Calculations on a substitutional selenium impurity at the a-Ti0.33(Si,Ge)0.67-on-Si0.5Ge0.5 contact (sample 4, atomic plane 5, Si site 1, first shell of 1 Ge and 3 Si) with DFT (r2SCAN) yield a dopant-induced volume change ΔV of 8.41 Å³, an energy retained once the dopant has been removed of 0.0011 eV and an unsigned residual change in volume following dopant removal of 0.24 Å³.

With hybrid DFT (HSE06), we obtain for O migration along the Si⁰-Si¹⁺-O path at the Si(111)/SiO2 interface (model E, entry 21: Si-Si bond length 2.38 Å, Si-O-Si bond angle 127°) under -1.5% strain in the +1 charge state a defect formation energy relative to the atom in c-Si and an equally charged host of -0.91 eV, a site energy difference (final site minus initial site) of 5.22 eV and an E_m of 5.22 eV.